First-principles data

When a Si antisite on the C site in 3C-silicon carbide (3C polytype, charge +1, spin 1/2, about Cs symmetry, nucleus: C with 4 Si at 1.85 to 1.90 Å, 3.18 Å from the atom with the most spin) is calculated with DD-PBE0 on HSE06 geometries, the isotropic ¹³C hyperfine coupling constant is 8.04 MHz, the axial component b of the carbon-13 hyperfine tensor (A∥ = a + 2b) is 6.48 MHz and the net spin within the atom's Voronoi cell is 0.058 electrons. When a substitutional B dopant paired with a substitutional O dopant in cubic carbon (space group Fd-3m, no. 227) (charge -2, spin 1/2, about C1 symmetry, nucleus: C with 4 C at 1.47 to 1.55 Å, 1.47 Å from the atom with the most spin, the higher in isotropic coupling's size of 2 such) is calculated with PBEsol on HSE06 geometries, the isotropic ¹³C hyperfine coupling constant is -15.6 MHz, the axial component b of the carbon-13 hyperfine tensor (A∥ = a + 2b) is 0.93 MHz and the net spin within the atom's Voronoi cell is 0.003 electrons.